Formula  Space group  System  Functional  Remark  Result
InCuBaSi2  I-4m2  -  vdW-DF3-opt1  -  density of states within about 0.2 eV of the Fermi level 0.200 states/eV per atom
Ru2CaSiGe  I4mm  on the lattice of CaCo2SiGe  LAK  -  density of states within about 0.2 eV of the Fermi level 0.621 states/eV per atom
N3SO2F  Cc  at 1.5 GPa  HSE06+D3(BJ)  -  calculated smallest direct gap 6.291 eV
AgPdY2  P4/mmm  +2% biaxial strain in the (110) plane  hybrid DFT (HSE06)  -  volume 23 Å³ per atom
Al3Zr3Si2C4  P-3m1  -  DFT (r2SCAN)  -  volume 14 Å³ per atom
Ba4Ge3O10  I4/mmm  +1.5% uniaxial strain along [110], other dimensions held  DFT (r2SCAN)  without LO-TO splitting  highest zone-center phonon frequency 599 cm⁻¹
In4PN2Sb  Pm  -  DFT (r2SCAN)  -  density 6.127 g/cm³; mean distance to the nearest neighbour 2.302 Å; lattice constant a 5.527 Å; lattice constant b 3.864 Å; lattice constant c 8.121 Å; β of the conventional cell 90.38 °
Bi4S4I3Cl  Cm  on the lattice of Bi4Se4I3Cl  r²SCAN+D3(BJ)  without LO-TO splitting  highest zone-center phonon frequency 240 cm⁻¹
Cs2PbF6  P-3m1  at 6 GPa  hybrid DFT (HSE06)  -  calculated band gap 5.9 eV
NaBC  P6_3/mmc  -1.5% biaxial strain in the (0001) plane  DFT (r2SCAN)  doubtful  static dielectric constant 10
orthorhombic SiS2  Ibam  -  PET-MAD-S 1.6+D3(BJ) (machine-learned potential)  -  lowest optical phonon at the zone centre (negative if imaginary) 78.10 cm⁻¹
SrAuCuSi2  I-4m2  -  PET-OMAD-S (machine-learned potential)  -  lowest optical phonon at the zone centre (negative if imaginary) 68.99 cm⁻¹
BaSr3O4  Pm-3m  +1% biaxial strain in the (001) plane  DFT (r2SCAN)  -  calculated smallest direct gap 2.852 eV
Sn2Pt2S6TeSe  Cm  -  OFR2  doubtful: it includes the strain energy of another functional's geometry  energy of mixing from SnPtS3Se and SnPtS3Te in the P3m1 structure -1.263 meV/atom
AlZnHf4O2  P-6m2  -  HISS+SOC  -  calculated band gap 0.0 eV
Ga2ZnZr  P4/mmm  -  hybrid DFT (HSE06)  -  density of states within about 0.2 eV of the Fermi level 0.227 states/eV per atom; mean Fermi velocity 9.225 10⁵ m/s; shear modulus (Hill average) 73.46 GPa; Young's modulus (Hill average) 180.0 GPa; elastic constant C11 202.3 GPa; elastic constant C12 55.83 GPa